Simulation summary

## surface reaction CH3CH2OH(ads) → CH3CHOH(ads) + H(ads) on Cp-covered Ru(0001) (1.9 Cp nm⁻²), 1.59 nm² cell
harmonic transition-state theory on RPBE//rev-vdW-DF2 results
remark: the reactant is unbound in this method, so this means little
log10 of the forward rate constant in s⁻¹ (200 °C): 4.5
log10 of the forward rate constant in s⁻¹ (300 °C): 5.9
log10 of the forward rate constant in s⁻¹ (400 °C): 6.9

## 2H-molybdenum disulfide in P6_3/mmc, F_S defect, net spin 0 μB at charge +1 and 1 μB at charge 0
HSE06 results
transition level above valence band (+1/0): 0.52 eV
transition level below conduction band (+1/0): 0.82 eV

## product complex of the gas-phase ligand exchange Hf(N(CH3)2)4 + AlCl3 → Hf(N(CH3)2)3Cl + Al(N(CH3)2)Cl2, singlet
ωB97X-D3(BJ) results
entropy at 298 K and 1 bar relative to the separated reactants: -223.5 J/(mol K)
N-Al distance (additional bond between the two reactants): 1.90 Å
N-Al Mayer bond order (additional bond between the two reactants): 0.70
total Hirshfeld charge on the first reactant's atoms: 0.32 e

## aminated monoclinic HfO2(001), with 3.8 bridging NH2 and 3.8 bridging OH per nm², then modified (NH2 replaced by Br: 0.9 per nm²), recoil ejection of Br from the surface, kick along the outward normal to the Br atom, which has 1 Br-Hf bond to the surface and lies 0.19 Å below the highest atom, 1.06 nm² cell at 0 K
r²SCAN+rVV10 on r²SCAN geometries results
remark: not checked against measurements
frozen-atom removal energy (to take neutral Br far away with every atom frozen): 5.16 eV

## Si2N2O (disilicon dinitride oxide) in Cmc2_1, B_Si-F_O, in its lowest form at each charge
HSE06 results
remark: not checked against measurements
lowest principal value of the elastic dipole (positive if it expands the crystal) (charge 0): -6.8 eV
middle principal value of the elastic dipole (positive if it expands the crystal) (charge 0): -3.7 eV
highest principal value of the elastic dipole (positive if it expands the crystal) (charge 0): 4.8 eV

## hydroxyl-covered (0001) face of alpha-Al2O3 with 15.3 bridged OH groups/nm², band of the bend of CH bonded to two C (mixed with the C-C stretch of CH bonded to two C; the highest in wavenumber of 9 such; one mode per cell) at the reacting site after the step O-H* + SiPh(OMe)3 → O-SiPh(OMe)2* + MeOH, 1.4 nm² cell
PBEsol results
remark: not checked against measurements; the product may have lower forms; rough, from few k-points
infrared intensity (per cell, summed over both in-plane directions): 1.5 km/mol

## α-AlF3(01-12) at its fivefold-coordinated site, ligand transfer F* + SiBr4 → Br* + SiFBr3, which hands Br to a top Al atom (originally bonded to 5 F), 1.92 nm² cell
rev-vdW-DF2//r²SCAN+rVV10 results
remark: r2SCAN+rVV10 missed its lab check on barriers
activation barrier (from the start of the path): 0.30 eV
transition-state energy (relative to the separated reactants): -0.19 eV
reverse barrier (from the adsorbed state): 0.10 eV

## Pt(111) slab with a single Zr-for-Pt substitution at 4.6 Å depth
BEEF-vdW on rescaled rev-vdW-DF2 geometries results
remark: the same calculation in rev-vdW-DF2 missed its lab check on pure metals
substitution energy (Zr taken from solid Zr, Pt returned to solid Pt): -4.32 eV